First-principles data

crystal, symmetry, method, result
LaTl5Po4, C2/m, r2SCAN+rVV10, Tl–Po nearest-neighbor distance 3.20 Å; La–Po nearest-neighbor distance 3.29 Å
Pu₂YNa₃Te₆, "C2/m, No. 12", r2SCAN+rVV10, Y–Te nearest-neighbor distance 3.09 Å; Pu–Te nearest-neighbor distance 3.14 Å; Na–Te nearest-neighbor distance 3.21 Å
MnCaPH, "P4/nmm, No. 129", DFT (r2SCAN), Ca–H nearest-neighbor distance 2.30 Å; Mn–P nearest-neighbor distance 2.42 Å
K2Pd(IO3)6, R-3, DFT (r2SCAN), I–O nearest-neighbor distance 1.81 Å; Pd–O nearest-neighbor distance 2.00 Å; K–O nearest-neighbor distance 2.77 Å
Ta₂Al₂Sr₄Li₂ON₈, "P2₁/c, No. 14", DFT (r2SCAN), Al–N nearest-neighbor distance 1.84 Å; Li–O nearest-neighbor distance 1.84 Å; Ta–N nearest-neighbor distance 1.92 Å; Sr–O nearest-neighbor distance 2.52 Å; Sr–N nearest-neighbor distance 2.58 Å
C₁₃H₂₂O₄, "P-1, No. 2", r2SCAN+rVV10, H–O nearest-neighbor distance 0.98 Å; C–H nearest-neighbor distance 1.09 Å; C–O nearest-neighbor distance 1.39 Å
MnPbNa₂Br₆, "R3, No. 146", r2SCAN+U+rVV10, Mn–Br nearest-neighbor distance 2.67 Å; Na–Br nearest-neighbor distance 2.86 Å; Pb–Br nearest-neighbor distance 2.96 Å
Sr₅GeSi₂, "I4/mcm, No. 140", DFT (r2SCAN), shortest Si–Si bond length 2.46 Å; Sr–Si nearest-neighbor distance 3.27 Å; Sr–Ge nearest-neighbor distance 3.45 Å
In₂Ba₃Sb₄, "Pnnm, No. 58", r2SCAN+rVV10, In–Sb nearest-neighbor distance 2.85 Å; Ba–Sb nearest-neighbor distance 3.41 Å
SrTeSe₂, "Pmn2₁, No. 31", r2SCAN+rVV10, Te–Se nearest-neighbor distance 2.65 Å; Sr–Se nearest-neighbor distance 3.11 Å
C4H4N2, P21/c, r2SCAN+rVV10, C–H nearest-neighbor distance 1.09 Å; C–N nearest-neighbor distance 1.33 Å
CdTlSeCl, "P3m1, No. 156", r2SCAN+rVV10, Cd–Cl nearest-neighbor distance 2.54 Å; Cd–Se nearest-neighbor distance 2.65 Å; Tl–Cl nearest-neighbor distance 3.08 Å
Sr5Ca3, P4/mmm, DFT (r2SCAN), Sr–Ca nearest-neighbor distance 4.10 Å
NiPd3Cu4, P4/mmm, DFT (r2SCAN), Ni–Cu nearest-neighbor distance 2.44 Å; Pd–Cu nearest-neighbor distance 2.58 Å
NH₄SbO₂, "P2₁/c, No. 14", r2SCAN+rVV10, N–H nearest-neighbor distance 1.03 Å; H–O nearest-neighbor distance 1.68 Å; Sb–O nearest-neighbor distance 1.92 Å
C9H5AsS2, P21/c, r2SCAN+rVV10, C–H nearest-neighbor distance 1.08 Å; shortest C–C bond length 1.35 Å; C–S nearest-neighbor distance 1.73 Å; C–As nearest-neighbor distance 1.86 Å
Ti4VS8, R-3m, DFT (r2SCAN), Ti–S nearest-neighbor distance 2.42 Å; V–S nearest-neighbor distance 2.47 Å
C₈H₁₁BO₄, "P-1, No. 2", r2SCAN+rVV10, H–O nearest-neighbor distance 0.97 Å; C–H nearest-neighbor distance 1.08 Å; C–O nearest-neighbor distance 1.35 Å; B–O nearest-neighbor distance 1.36 Å; shortest C–C bond length 1.39 Å
CuAg₄Se₄, "P1, No. 1", r2SCAN+rVV10, Cu–Se nearest-neighbor distance 2.38 Å; Ag–Se nearest-neighbor distance 2.51 Å
GaZnGd, "P6₃/mmc, No. 194", DFT (r2SCAN), Zn–Ga nearest-neighbor distance 2.54 Å; Gd–Ga nearest-neighbor distance 3.13 Å
AgZn5Al4, C2/m, DFT (r2SCAN), shortest Zn–Zn bond length 2.69 Å; Zn–Al nearest-neighbor distance 2.70 Å; Ag–Al nearest-neighbor distance 2.76 Å
C₁₅H₂₀BrNO₃, "P2₁, No. 4", r2SCAN+rVV10, H–O nearest-neighbor distance 0.98 Å; H–N nearest-neighbor distance 1.04 Å; C–H nearest-neighbor distance 1.08 Å; C–O nearest-neighbor distance 1.24 Å; shortest C–C bond length 1.34 Å; O–N nearest-neighbor distance 1.39 Å
Y₂ON, "C2/c, No. 15", DFT (r2SCAN), Y–N nearest-neighbor distance 2.38 Å; Y–O nearest-neighbor distance 2.41 Å
Sn₂Li₂S₃, "C2/m, No. 12", DFT (r2SCAN), Li–S nearest-neighbor distance 2.37 Å; Sn–S nearest-neighbor distance 2.59 Å